r2SCAN meta-GGA gives Y5Sc4Mg [P2/m] a density of states at the Fermi level of 0.88 per eV per atom.
r2SCAN meta-GGA gives RhCu5Zn6 [Cmmm, #65] a density of states at the Fermi level of 0.31 per eV per atom.
r2SCAN meta-GGA predicts that Rh3Sn2Sb2 [P21/c] has a density of states at the Fermi level of 0.44 per eV per atom.
r2SCAN+rVV10 gives Ag2MgInTe4 [I-4, #82] a density of states at the Fermi level of 0.59 per eV per atom.
r2SCAN meta-GGA gives LuCdSn [I4/mmm] a density of states at the Fermi level of 0.26 per eV per atom.
r2SCAN+rVV10 gives Fr5PdO2Se [P4/mmm, #123] a density of states at the Fermi level of 0.39 per eV per atom.
r2SCAN meta-GGA predicts that YbGa5 [I4/mmm, #139] has a density of states at the Fermi level of 0.29 per eV per atom.
r2SCAN meta-GGA gives Pd8AsP2 [Cm, #8] a density of states at the Fermi level of 0.38 per eV per atom.
r2SCAN meta-GGA predicts that ZrPdZn2 [Cmcm] has a density of states at the Fermi level of 0.73 per eV per atom.
r2SCAN+U+rVV10 predicts that K2MnI2Br4 [C2/m, #12] has a density of states at the Fermi level of 0.080 per eV per atom.
r2SCAN meta-GGA predicts that La3IrZn [Fmmm, #69] has a density of states at the Fermi level of 0.82 per eV per atom.
r2SCAN meta-GGA predicts that Y8Ga3Se4S [R-3m, #166] has a density of states at the Fermi level of 0.29 per eV per atom.
r2SCAN meta-GGA gives MgNi2As2 [C2/m, #12] a density of states at the Fermi level of 0.42 per eV per atom.
r2SCAN meta-GGA gives RbCu4P2 [R-3m] a density of states at the Fermi level of 0.23 per eV per atom.
r2SCAN meta-GGA predicts that NiInZrSe3 [Cmcm, #63] has a density of states at the Fermi level of 0.35 per eV per atom.
r2SCAN+rVV10 predicts that Ag6PtCl12 [R-3, #148] has a density of states at the Fermi level of 0.45 per eV per atom.